SiP, C substituting for P (site 2 of 3) in a sheet, 1 in 18
functional: PBE
ionization potential: 5.30 eV